Relaxed structures from a DFT study of N on O's site next to a vacancy of O in ZnO (P63mc)

They can include metastable forms, forms that only their symmetry keeps from distorting, and reference structures, such as a clean host or a free molecule. Many lattices were held, and may come from another functional. Learned potentials proposed many of the starting structures, and made any amorphous part.

A supercell with the defect (1 N, 34 O and 36 Zn atoms, charge +2, net moment 1 μB), relaxed in r2SCAN:
71
Lattice="1.6177 -8.4059 -5.2115 -1.6177 8.4059 -5.2115 9.7063 0 -5.2115" pbc="T T T"
O 8.108 -0.936 -13.656
Zn 9.735 -1.845 -13.006
Zn 7.735 0.74 -12.869
O 6.481 -1.882 -11.067
O 4.867 0.918 -11.069
O 6.459 3.746 -11.051
O 8.091 6.536 -11.054
O 8.092 -4.65 -11.039
O 9.738 -1.828 -11.032
O 8.055 0.942 -11.006
Zn 1.638 -0.964 -10.462
Zn 3.25 1.857 -10.465
Zn 6.454 -3.746 -10.428
Zn 9.697 -3.712 -10.431
Zn 8.084 -0.96 -10.403
Zn 4.865 -0.944 -10.425
Zn 6.425 1.906 -10.393
Zn 4.835 4.672 -10.43
Zn 8.032 4.691 -10.377
O 8.087 -6.513 -8.455
O 6.458 -3.742 -8.46
O 9.692 -3.73 -8.452
O 1.638 -0.944 -8.488
O 4.848 -0.931 -8.451
O 3.243 1.849 -8.494
O 4.839 4.645 -8.454
O 3.241 -3.751 -8.444
O 8.064 -0.941 -8.443
O 6.461 1.896 -8.434
O 1.635 4.654 -8.447
O 8.072 4.703 -8.416
Zn 1.604 -4.627 -7.854
Zn 8.036 0.915 -7.851
Zn 6.441 -7.471 -7.824
Zn 4.857 -4.676 -7.813
Zn 8.064 -4.647 -7.803
Zn 3.265 -1.906 -7.82
Zn 6.448 -1.886 -7.814
Zn 9.671 -1.83 -7.81
Zn 4.887 0.927 -7.824
Zn 3.249 3.699 -7.816
Zn 6.464 3.755 -7.799
Zn 4.849 6.484 -7.829
Zn 1.688 6.562 -7.822
Zn 1.943 0.742 -7.656
Zn -0.003 4.147 -7.651
O 3.251 -7.495 -5.861
O 1.641 6.506 -5.854
O 4.848 -4.682 -5.844
O 1.614 -4.646 -5.828
O 3.246 -1.875 -5.842
O 6.479 -1.871 -5.841
N 1.57 0.944 -5.834
O 4.862 0.943 -5.848
O 8.072 0.927 -5.829
O 3.225 3.682 -5.843
O -0.033 3.753 -5.791
Zn 1.624 -6.538 -5.688
Zn 3.255 -3.738 -5.22
Zn 1.658 -0.933 -5.173
Zn 4.869 -0.932 -5.234
Zn 8.09 -0.948 -5.22
Zn 3.243 1.833 -5.193
Zn -0.001 1.861 -5.204
Zn 6.465 1.891 -5.224
Zn 1.645 4.656 -5.191
O 4.895 -0.921 -3.254
O 1.635 -0.98 -3.209
O -0.025 1.873 -3.17
O 3.232 1.865 -3.236
Zn 1.629 0.903 -2.669

A supercell with the defect (1 N, 34 O and 36 Zn atoms, charge +2, net moment 1 μB), relaxed in HSE06:
71
Lattice="1.6177 -8.4059 -5.2115 -1.6177 8.4059 -5.2115 9.7063 0 -5.2115" pbc="T T T"
O 8.105 -0.935 -13.655
Zn 9.729 -1.846 -13.005
Zn 7.733 0.737 -12.87
O 6.484 -1.881 -11.068
O 4.865 0.919 -11.066
O 6.461 3.744 -11.053
O 8.089 6.539 -11.057
O 8.091 -4.653 -11.038
O 9.746 -1.819 -11.03
O 8.055 0.942 -11.011
Zn 1.637 -0.966 -10.464
Zn 3.249 1.858 -10.464
Zn 6.454 -3.745 -10.429
Zn 9.695 -3.71 -10.434
Zn 8.087 -0.96 -10.404
Zn 4.869 -0.945 -10.426
Zn 6.425 1.905 -10.395
Zn 4.838 4.668 -10.43
Zn 8.029 4.696 -10.378
O 8.086 -6.519 -8.454
O 6.459 -3.746 -8.459
O 9.693 -3.73 -8.451
O 1.636 -0.954 -8.486
O 4.851 -0.934 -8.451
O 3.248 1.852 -8.491
O 4.838 4.644 -8.453
O 3.242 -3.753 -8.442
O 8.064 -0.94 -8.444
O 6.463 1.895 -8.436
O 1.631 4.656 -8.446
O 8.068 4.703 -8.417
Zn 1.603 -4.618 -7.853
Zn 8.033 0.914 -7.851
Zn 6.441 -7.474 -7.82
Zn 4.858 -4.676 -7.811
Zn 8.067 -4.652 -7.806
Zn 3.269 -1.908 -7.823
Zn 6.453 -1.889 -7.816
Zn 9.669 -1.829 -7.812
Zn 4.892 0.924 -7.829
Zn 3.245 3.703 -7.817
Zn 6.461 3.753 -7.799
Zn 4.848 6.481 -7.829
Zn 1.688 6.563 -7.817
Zn 1.948 0.737 -7.687
Zn -0.005 4.154 -7.651
O 3.246 -7.492 -5.854
O 4.863 0.932 -5.852
N 1.539 0.958 -5.863
O 1.641 6.508 -5.851
O 4.848 -4.683 -5.843
O 1.613 -4.646 -5.828
O 3.253 -1.875 -5.844
O 6.484 -1.876 -5.842
O 8.074 0.928 -5.829
O 3.219 3.676 -5.843
O -0.034 3.762 -5.795
Zn 1.621 -6.535 -5.7
Zn 3.255 -3.74 -5.221
Zn 1.673 -0.954 -5.161
Zn 4.878 -0.938 -5.232
Zn 8.09 -0.946 -5.22
Zn 3.278 1.841 -5.179
Zn -0.027 1.882 -5.186
Zn 6.467 1.89 -5.226
Zn 1.646 4.658 -5.189
O 4.894 -0.922 -3.252
O 1.636 -0.975 -3.204
O -0.025 1.876 -3.16
O 3.229 1.861 -3.232
Zn 1.629 0.905 -2.662

A supercell with the defect (1 N, 34 O and 36 Zn atoms, charge +2, net moment 1 μB), relaxed in PBEsol:
71
Lattice="1.6177 -8.4059 -5.2115 -1.6177 8.4059 -5.2115 9.7063 0 -5.2115" pbc="T T T"
O 8.105 -0.944 -13.658
Zn 9.736 -1.846 -13.006
Zn 7.721 0.727 -12.863
O 6.479 -1.88 -11.064
O 4.867 0.918 -11.068
O 8.089 6.538 -11.052
O 8.092 -4.651 -11.038
O 9.729 -1.841 -11.035
O 8.053 0.94 -11.002
O 6.458 3.747 -11.048
Zn 1.636 -0.96 -10.462
Zn 3.248 1.857 -10.464
Zn 6.459 -3.742 -10.424
Zn 9.701 -3.718 -10.431
Zn 8.086 -0.961 -10.403
Zn 4.864 -0.941 -10.422
Zn 6.424 1.906 -10.391
Zn 4.833 4.674 -10.427
Zn 8.033 4.692 -10.378
O 8.086 -6.514 -8.455
O 6.461 -3.74 -8.457
O 9.689 -3.731 -8.452
O 1.636 -0.945 -8.49
O 3.243 1.847 -8.495
O 4.838 4.642 -8.452
O 3.242 -3.747 -8.444
O 4.847 -0.931 -8.448
O 8.063 -0.943 -8.443
O 6.459 1.894 -8.432
O 1.638 4.654 -8.448
O 8.071 4.702 -8.417
Zn 1.606 -4.63 -7.862
Zn 8.041 0.917 -7.858
Zn 6.439 -7.474 -7.824
Zn 4.858 -4.674 -7.811
Zn 8.065 -4.651 -7.799
Zn 3.262 -1.903 -7.814
Zn 6.449 -1.884 -7.809
Zn 9.672 -1.83 -7.809
Zn 4.885 0.928 -7.817
Zn 3.248 3.695 -7.812
Zn 6.465 3.753 -7.799
Zn 4.845 6.482 -7.826
Zn 1.683 6.563 -7.821
Zn 1.954 0.734 -7.633
Zn -0.001 4.164 -7.645
O 3.255 -7.496 -5.872
O 1.64 6.511 -5.851
O 4.848 -4.682 -5.843
O 1.615 -4.646 -5.835
O 3.241 -1.878 -5.838
O 6.473 -1.869 -5.838
N 1.59 0.937 -5.816
O 4.865 0.947 -5.842
O 8.072 0.927 -5.834
O 3.233 3.697 -5.842
O -0.031 3.754 -5.788
Zn 1.628 -6.54 -5.708
Zn 3.254 -3.739 -5.219
Zn 1.646 -0.919 -5.183
Zn 4.859 -0.927 -5.232
Zn 8.086 -0.946 -5.221
Zn 0.017 1.85 -5.227
Zn 3.227 1.835 -5.202
Zn 6.468 1.89 -5.223
Zn 1.647 4.66 -5.193
O 4.892 -0.924 -3.253
O 1.633 -0.984 -3.212
O -0.023 1.873 -3.183
O 3.239 1.872 -3.235
Zn 1.634 0.905 -2.684

A supercell with the defect (1 N, 34 O and 36 Zn atoms, charge +2, net moment 1 μB), relaxed in RPBE:
71
Lattice="1.6177 -8.4059 -5.2115 -1.6177 8.4059 -5.2115 9.7063 0 -5.2115" pbc="T T T"
O 8.135 -0.922 -13.661
Zn 9.746 -1.852 -12.998
Zn 7.821 0.787 -12.901
O 6.486 -1.874 -11.071
O 4.872 0.917 -11.078
O 8.092 6.523 -11.064
O 8.087 -4.645 -11.046
O 9.734 -1.832 -11.025
O 8.064 0.951 -11.014
O 6.458 3.744 -11.04
Zn 1.641 -0.979 -10.476
Zn 3.261 1.865 -10.479
Zn 6.451 -3.737 -10.434
Zn 9.69 -3.711 -10.43
Zn 4.864 -0.944 -10.433
Zn 8.085 -0.946 -10.405
Zn 6.431 1.898 -10.389
Zn 4.832 4.678 -10.432
Zn 8.043 4.682 -10.376
O 8.111 -6.504 -8.459
O 9.696 -3.764 -8.453
O 6.457 -3.736 -8.464
O 1.62 -0.926 -8.504
O 4.839 -0.927 -8.456
O 3.223 1.863 -8.509
O 1.634 4.628 -8.452
O 4.845 4.657 -8.454
O 3.224 -3.743 -8.44
O 8.071 -0.943 -8.439
O 6.462 1.883 -8.424
O 8.083 4.696 -8.409
Zn 6.461 -7.471 -7.839
Zn 4.85 -4.673 -7.829
Zn 1.607 -4.648 -7.818
Zn 8.055 -4.646 -7.792
Zn 3.243 -1.887 -7.824
Zn 6.444 -1.877 -7.819
Zn 9.683 -1.856 -7.825
Zn 4.86 0.935 -7.827
Zn 8.045 0.912 -7.816
Zn 3.26 3.704 -7.808
Zn 6.466 3.75 -7.809
Zn 1.687 6.542 -7.835
Zn 4.869 6.507 -7.836
Zn 1.868 0.791 -7.688
Zn 0.002 4.048 -7.681
O 4.849 -4.675 -5.858
N 1.56 0.953 -5.851
O 1.646 6.497 -5.861
O 3.25 -7.496 -5.833
O 1.614 -4.657 -5.79
O 3.233 -1.869 -5.844
O 6.475 -1.864 -5.844
O 8.077 0.93 -5.79
O 4.854 0.953 -5.847
O -0.036 3.732 -5.799
O 3.226 3.689 -5.836
Zn 1.63 -6.545 -5.569
Zn 3.261 -3.729 -5.223
Zn 8.096 -0.96 -5.223
Zn 1.65 -0.894 -5.185
Zn 4.859 -0.924 -5.242
Zn 0.008 1.85 -5.183
Zn 3.205 1.822 -5.207
Zn 6.455 1.899 -5.227
Zn 1.631 4.648 -5.194
O 4.897 -0.927 -3.261
O 1.64 -0.982 -3.211
O -0.024 1.865 -3.162
O 3.234 1.862 -3.234
Zn 1.628 0.901 -2.645
